Simulation summary

silver pyrosulfate in C2/m by r²SCAN shifted to the HSE06 gap => photon energy at which the direct absorption coefficient reaches 1 μm⁻¹ 5.19 eV, theoretical absorption onset energy minus bandgap 1.12 eV, photon energy at which the direct absorption coefficient reaches 10 μm⁻¹ 6.35 eV, α_direct at λ = 589 nm 0.00 per μm, ideal solar cell efficiency η (thickness L = 0.5 μm, direct absorption) 0.0 %
CsTlPbF6 in P312 by r²SCAN shifted to the HSE06 gap => photon energy at which the direct absorption coefficient reaches 1 μm⁻¹ 4.68 eV, theoretical absorption onset energy minus bandgap 0.02 eV, photon energy at which the direct absorption coefficient reaches 10 μm⁻¹ 4.69 eV, α_direct at λ = 589 nm 0.00 per μm, ideal solar cell efficiency η (thickness L = 0.5 μm, direct absorption) 0.0 %
rubidium cerium manganese sulfide (RbCeMnS3) in Cmcm by r²SCAN+rVV10 shifted to the HSE06 gap => photon energy at which the direct absorption coefficient reaches 1 μm⁻¹ 3.12 eV, theoretical absorption onset energy minus bandgap 0.04 eV, photon energy at which the direct absorption coefficient reaches 10 μm⁻¹ 5.04 eV, α_direct at λ = 589 nm 0.00 per μm, ideal solar cell efficiency η (thickness L = 0.5 μm, direct absorption) 2.8 %
Ba3 Bi2 O9 Te1 in P-3c1 by r²SCAN shifted to the HSE06 gap => photon energy at which the direct absorption coefficient reaches 1 μm⁻¹ 3.38 eV, theoretical absorption onset energy minus bandgap 0.28 eV, photon energy at which the direct absorption coefficient reaches 10 μm⁻¹ 3.59 eV, α_direct at λ = 589 nm 0.00 per μm, ideal solar cell efficiency η (thickness L = 0.5 μm, direct absorption) 1.7 %
Rb8OBr3Cl3 in R-3m by r²SCAN+rVV10 shifted to the HSE06 gap => photon energy at which the direct absorption coefficient reaches 1 μm⁻¹ 2.93 eV, theoretical absorption onset energy minus bandgap 0.09 eV, photon energy at which the direct absorption coefficient reaches 10 μm⁻¹ 6.23 eV, α_direct at λ = 589 nm 0.00 per μm, ideal solar cell efficiency η (thickness L = 0.5 μm, direct absorption) 4.6 %
lithium cobalt manganese oxide (Li7Co3Mn2O12) in C2/m by r²SCAN+U shifted to the HSE06 gap => photon energy at which the direct absorption coefficient reaches 1 μm⁻¹ 3.75 eV, theoretical absorption onset energy minus bandgap 0.17 eV, photon energy at which the direct absorption coefficient reaches 10 μm⁻¹ 4.35 eV, α_direct at λ = 589 nm 0.00 per μm, ideal solar cell efficiency η (thickness L = 0.5 μm, direct absorption) 0.3 %
KCdTiCl6 in C2/c by r²SCAN+U+rVV10 shifted to the HSE06 gap => photon energy at which the direct absorption coefficient reaches 1 μm⁻¹ 2.87 eV, theoretical absorption onset energy minus bandgap 0.03 eV, photon energy at which the direct absorption coefficient reaches 10 μm⁻¹ 4.81 eV, α_direct at λ = 589 nm 0.00 per μm, ideal solar cell efficiency η (thickness L = 0.5 μm, direct absorption) 1.5 %
mercury chromium chloride (HgCrCl2) in C2/m by r²SCAN+U+rVV10 shifted to the HSE06 gap => photon energy at which the direct absorption coefficient reaches 1 μm⁻¹ 2.98 eV, theoretical absorption onset energy minus bandgap 0.25 eV, photon energy at which the direct absorption coefficient reaches 10 μm⁻¹ 3.51 eV, α_direct at λ = 589 nm 0.00 per μm, ideal solar cell efficiency η (thickness L = 0.5 μm, direct absorption) 4.0 %
LiMo2O5(AsO4) in Pmmn by r²SCAN shifted to the HSE06 gap => photon energy at which the direct absorption coefficient reaches 1 μm⁻¹ 4.75 eV, theoretical absorption onset energy minus bandgap 0.48 eV, photon energy at which the direct absorption coefficient reaches 10 μm⁻¹ 5.03 eV, α_direct at λ = 589 nm 0.00 per μm, ideal solar cell efficiency η (thickness L = 0.5 μm, direct absorption) 0.0 %
Na2TlRhCl6 in R3 by r²SCAN+rVV10 shifted to the HSE06 gap => photon energy at which the direct absorption coefficient reaches 1 μm⁻¹ 3.17 eV, theoretical absorption onset energy minus bandgap 0.20 eV, photon energy at which the direct absorption coefficient reaches 10 μm⁻¹ 3.20 eV, α_direct at λ = 589 nm 0.00 per μm, ideal solar cell efficiency η (thickness L = 0.5 μm, direct absorption) 2.8 %
TlYSiS4 in P21/m by r²SCAN+rVV10 shifted to the HSE06 gap => photon energy at which the direct absorption coefficient reaches 1 μm⁻¹ 3.80 eV, theoretical absorption onset energy minus bandgap 0.41 eV, photon energy at which the direct absorption coefficient reaches 10 μm⁻¹ 4.30 eV, α_direct at λ = 589 nm 0.00 per μm, ideal solar cell efficiency η (thickness L = 0.5 μm, direct absorption) 0.5 %
Cl2 Cs3 F5 Mn2 in I4/mmm by r²SCAN+U shifted to the HSE06 gap => photon energy at which the direct absorption coefficient reaches 1 μm⁻¹ 6.46 eV, theoretical absorption onset energy minus bandgap 0.64 eV, photon energy at which the direct absorption coefficient reaches 10 μm⁻¹ 7.19 eV, α_direct at λ = 589 nm 0.00 per μm, ideal solar cell efficiency η (thickness L = 0.5 μm, direct absorption) 0.0 %
C18H11BrCl2N2O in P-1 by r²SCAN+rVV10 shifted to the HSE06 gap => photon energy at which the direct absorption coefficient reaches 1 μm⁻¹ 3.37 eV, theoretical absorption onset energy minus bandgap 0.10 eV, photon energy at which the direct absorption coefficient reaches 10 μm⁻¹ 3.47 eV, α_direct at λ = 589 nm 0.00 per μm, ideal solar cell efficiency η (thickness L = 0.5 μm, direct absorption) 1.9 %
C4H4Br2CuN8O6 in P21/c by r²SCAN+rVV10 shifted to the HSE06 gap => photon energy at which the direct absorption coefficient reaches 1 μm⁻¹ 3.68 eV, theoretical absorption onset energy minus bandgap 0.02 eV, photon energy at which the direct absorption coefficient reaches 10 μm⁻¹ 5.20 eV, α_direct at λ = 589 nm 0.00 per μm, ideal solar cell efficiency η (thickness L = 0.5 μm, direct absorption) 0.5 %
delafossite AgScO2 in R-3m by r²SCAN shifted to the HSE06 gap => photon energy at which the direct absorption coefficient reaches 1 μm⁻¹ 4.17 eV, theoretical absorption onset energy minus bandgap 0.65 eV, photon energy at which the direct absorption coefficient reaches 10 μm⁻¹ 4.22 eV, α_direct at λ = 589 nm 0.00 per μm, ideal solar cell efficiency η (thickness L = 0.5 μm, direct absorption) 0.0 %
B6 Cl1 Na2 O10 Rb1 in P212121 by r²SCAN shifted to the HSE06 gap => photon energy at which the direct absorption coefficient reaches 1 μm⁻¹ 7.07 eV, theoretical absorption onset energy minus bandgap 0.25 eV, photon energy at which the direct absorption coefficient reaches 10 μm⁻¹ 8.04 eV, α_direct at λ = 589 nm 0.00 per μm, ideal solar cell efficiency η (thickness L = 0.5 μm, direct absorption) 0.0 %
sodium zinc vanadium fluoride (NaZnVF6) in P-31c by r²SCAN+U shifted to the HSE06 gap => photon energy at which the direct absorption coefficient reaches 1 μm⁻¹ 3.92 eV, theoretical absorption onset energy minus bandgap 0.25 eV, photon energy at which the direct absorption coefficient reaches 10 μm⁻¹ 7.16 eV, α_direct at λ = 589 nm 0.00 per μm, ideal solar cell efficiency η (thickness L = 0.5 μm, direct absorption) 0.2 %
K2BeSnCl6 in R3 by r²SCAN+rVV10 shifted to the HSE06 gap => photon energy at which the direct absorption coefficient reaches 1 μm⁻¹ 5.10 eV, theoretical absorption onset energy minus bandgap 0.09 eV, photon energy at which the direct absorption coefficient reaches 10 μm⁻¹ 5.12 eV, α_direct at λ = 589 nm 0.00 per μm, ideal solar cell efficiency η (thickness L = 0.5 μm, direct absorption) 0.0 %
Ba3 Cl4 F4 Pb1 in P4mm by r²SCAN shifted to the HSE06 gap => photon energy at which the direct absorption coefficient reaches 1 μm⁻¹ 5.62 eV, theoretical absorption onset energy minus bandgap 0.08 eV, photon energy at which the direct absorption coefficient reaches 10 μm⁻¹ 5.91 eV, α_direct at λ = 589 nm 0.00 per μm, ideal solar cell efficiency η (thickness L = 0.5 μm, direct absorption) 0.0 %
KRuF6 in R-3m by r²SCAN shifted to the HSE06 gap => photon energy at which the direct absorption coefficient reaches 1 μm⁻¹ 3.91 eV, theoretical absorption onset energy minus bandgap 0.00 eV, photon energy at which the direct absorption coefficient reaches 10 μm⁻¹ 3.93 eV, α_direct at λ = 589 nm 0.00 per μm, ideal solar cell efficiency η (thickness L = 0.5 μm, direct absorption) 0.1 %
B1 Co1 H2 O6 P1 in P3121 by r²SCAN+U shifted to the HSE06 gap => photon energy at which the direct absorption coefficient reaches 1 μm⁻¹ 5.15 eV, theoretical absorption onset energy minus bandgap 0.08 eV, photon energy at which the direct absorption coefficient reaches 10 μm⁻¹ 7.77 eV, α_direct at λ = 589 nm 0.00 per μm, ideal solar cell efficiency η (thickness L = 0.5 μm, direct absorption) 0.0 %
potassium barium rhenium oxide (KBa2ReO6) in P21/c by r²SCAN shifted to the HSE06 gap => photon energy at which the direct absorption coefficient reaches 1 μm⁻¹ 3.83 eV, theoretical absorption onset energy minus bandgap 0.32 eV, photon energy at which the direct absorption coefficient reaches 10 μm⁻¹ 4.11 eV, α_direct at λ = 589 nm 0.00 per μm, ideal solar cell efficiency η (thickness L = 0.5 μm, direct absorption) 0.3 %
lutetium yttrium oxide (Lu3Y13O24) in P1 by r²SCAN shifted to the HSE06 gap => photon energy at which the direct absorption coefficient reaches 1 μm⁻¹ 5.61 eV, theoretical absorption onset energy minus bandgap 0.07 eV, photon energy at which the direct absorption coefficient reaches 10 μm⁻¹ 6.46 eV, α_direct at λ = 589 nm 0.00 per μm, ideal solar cell efficiency η (thickness L = 0.5 μm, direct absorption) 0.0 %
C12H15ClN2O2S in P-1 by r²SCAN+rVV10 shifted to the HSE06 gap => photon energy at which the direct absorption coefficient reaches 1 μm⁻¹ 4.84 eV, theoretical absorption onset energy minus bandgap 0.14 eV, photon energy at which the direct absorption coefficient reaches 10 μm⁻¹ 5.02 eV, α_direct at λ = 589 nm 0.00 per μm, ideal solar cell efficiency η (thickness L = 0.5 μm, direct absorption) 0.0 %
C10H8Cl2CoN2 in P-1 by r²SCAN+rVV10 shifted to the HSE06 gap => photon energy at which the direct absorption coefficient reaches 1 μm⁻¹ 3.25 eV, theoretical absorption onset energy minus bandgap 0.00 eV, photon energy at which the direct absorption coefficient reaches 10 μm⁻¹ 4.63 eV, α_direct at λ = 589 nm 0.00 per μm, ideal solar cell efficiency η (thickness L = 0.5 μm, direct absorption) 2.4 %
rubidium silver magnesium bromide (Rb3Ag3MgBr8) in R-3m by r²SCAN+rVV10 shifted to the HSE06 gap => photon energy at which the direct absorption coefficient reaches 1 μm⁻¹ 4.58 eV, theoretical absorption onset energy minus bandgap 0.81 eV, photon energy at which the direct absorption coefficient reaches 10 μm⁻¹ 5.51 eV, α_direct at λ = 589 nm 0.00 per μm, ideal solar cell efficiency η (thickness L = 0.5 μm, direct absorption) 0.0 %
Cl3 O1 V1 in Pnma by r²SCAN+rVV10 shifted to the HSE06 gap => photon energy at which the direct absorption coefficient reaches 1 μm⁻¹ 3.93 eV, theoretical absorption onset energy minus bandgap 0.05 eV, photon energy at which the direct absorption coefficient reaches 10 μm⁻¹ 4.10 eV, α_direct at λ = 589 nm 0.00 per μm, ideal solar cell efficiency η (thickness L = 0.5 μm, direct absorption) 0.1 %
cesium sodium uranium chloride (Cs3Na2UCl9) in P-3m1 by r²SCAN+U shifted to the HSE06 gap => photon energy at which the direct absorption coefficient reaches 1 μm⁻¹ 3.94 eV, theoretical absorption onset energy minus bandgap 0.74 eV, photon energy at which the direct absorption coefficient reaches 10 μm⁻¹ 5.74 eV, α_direct at λ = 589 nm 0.00 per μm, ideal solar cell efficiency η (thickness L = 0.5 μm, direct absorption) 0.5 %
H1 K2 P1 Zn1 in P21/m by r²SCAN shifted to the HSE06 gap => photon energy at which the direct absorption coefficient reaches 1 μm⁻¹ 2.80 eV, theoretical absorption onset energy minus bandgap 0.13 eV, photon energy at which the direct absorption coefficient reaches 10 μm⁻¹ 2.84 eV, α_direct at λ = 589 nm 0.00 per μm, ideal solar cell efficiency η (thickness L = 0.5 μm, direct absorption) 6.7 %
LiCrSi2O6 pyroxene in P21/c by r²SCAN+U shifted to the HSE06 gap => photon energy at which the direct absorption coefficient reaches 1 μm⁻¹ 5.39 eV, theoretical absorption onset energy minus bandgap 0.08 eV, photon energy at which the direct absorption coefficient reaches 10 μm⁻¹ 6.45 eV, α_direct at λ = 589 nm 0.00 per μm, ideal solar cell efficiency η (thickness L = 0.5 μm, direct absorption) 0.0 %
cesium thulium lutetium oxide (Cs2TmLuO4) in P-3m1 by r²SCAN shifted to the HSE06 gap (remark: 4f levels left out) => photon energy at which the direct absorption coefficient reaches 1 μm⁻¹ 4.46 eV, theoretical absorption onset energy minus bandgap 0.41 eV, photon energy at which the direct absorption coefficient reaches 10 μm⁻¹ 5.75 eV, α_direct at λ = 589 nm 0.00 per μm, ideal solar cell efficiency η (thickness L = 0.5 μm, direct absorption) 0.0 %
diamminecadmium chloride in C2/m by r²SCAN+rVV10 shifted to the HSE06 gap => photon energy at which the direct absorption coefficient reaches 1 μm⁻¹ 5.56 eV, theoretical absorption onset energy minus bandgap 0.48 eV, photon energy at which the direct absorption coefficient reaches 10 μm⁻¹ 6.49 eV, α_direct at λ = 589 nm 0.00 per μm, ideal solar cell efficiency η (thickness L = 0.5 μm, direct absorption) 0.0 %